First-principles data

We ran PBEsol on KNbO3 crystallized in a perovskite lattice ((111) film at 0% biaxial strain, space group Cm, pseudocubic axes a ≤ b ≤ c, single domain at 0 K and fixed strain) (remark: the same calculation in r2SCAN+rVV10 missed its lab check; functionals give different space groups; the cell is polar, so this may be a frozen ferroelectric's response) and found that its out-of-plane εr between E = −1 and +1 MV/cm is 54.6, its electric-field-induced polarisation at 1 MV/cm along the stiffer of the two film-normal directions is 4.50 μC/cm² and its energy density ∫E dP on charging to 1 MV/cm in the stiffer of the two out-of-plane directions is 2.25 J/cm³.